Simulation summary

formula & symmetry & case & method & remark & result \\
\hline
clean monoclinic HfO2(001) surface & - & Cl atom (in Cl4Si2; bonded to Si; one of 4 alike) of reacted Si2Cl6 (split into Cl4Si2 (on O) and 2 × Cl (on Hf)), at a coverage of 0.95/nm² & r2SCAN+rVV10 & the surface is metastable, as it has a lower form; other products may be lower & chlorine–silicon bond length 2.03 Å; height relative to the topmost heavy atom of the surface before adsorption 3.6 Å \\
clean (100) surface of germanium with p(2×2) ordering of buckled dimers & - & Cl atom (in Cl3Si; bonded to Si; one of 3 alike) of the adsorbed product of the step SiCl3* → SiCl2* + Cl* (earlier: Si2Cl6 dissociates at its bond to SiCl3; SiCl3 = trichlorosilyl), at a coverage of 0.78/nm² & r2SCAN+rVV10 & the product may have lower forms & chlorine–silicon bond length 2.07 Å; height relative to the topmost heavy atom of the surface before adsorption 1.7 Å \\
4H-silicon carbide & #186 & Cl_C-Ga_Si, 4H, q = -1, point group C1 (approximately Cs) & RPBE at r2SCAN's lattice & - & shortest Cl–Si bond length at the defect 2.188 Å \\
hexagonal La2O3(0001) hydroxylated to 10.0 OH groups/nm² & - & Cl atom (in Cl5Si2; bonded to Si) of the adsorbed product of the step O-H* + Si2Cl6 → O-Si(SiCl3)Cl2* + HCl (SiCl3 = trichlorosilyl), at a coverage of 0.83/nm² & r2SCAN+rVV10 & one of several forms of this termination; the surface is metastable, as it has a lower form; the product may have lower forms & chlorine–silicon bond length 2.17 Å; height relative to the topmost heavy atom of the surface before adsorption 4.0 Å \\
chlorine-passivated Si(111) surface with one Cl per outermost Si atom & - & surface Cl atom (bonded to Si of the adsorbate; 3.0 Å above the adsorbate-free surface's top heavy atom) beside reacted Si2H6 (split into SiH3 (on Si) and ClH3Si (with Cl from the slab, with no bond to the surface)), at a coverage of 0.87/nm² & r2SCAN+rVV10 & other products may be lower & distance from surface Cl to the bonded Si atom of the adsorbate 2.06 Å \\
bare amorphous Al2O3 & - & Cl atom (bonded to Si, and to Al of the surface) of intact adsorbed SiH2Cl2, coverage 0.90 per nm² & r2SCAN+rVV10 & one small patch, and a learned potential made the glass; at best metastable, as a reacted form is lower & chlorine–silicon bond length 2.11 Å; chlorine–aluminum bond distance to the surface 2.48 Å; height relative to the topmost heavy atom of the surface before adsorption 1.8 Å \\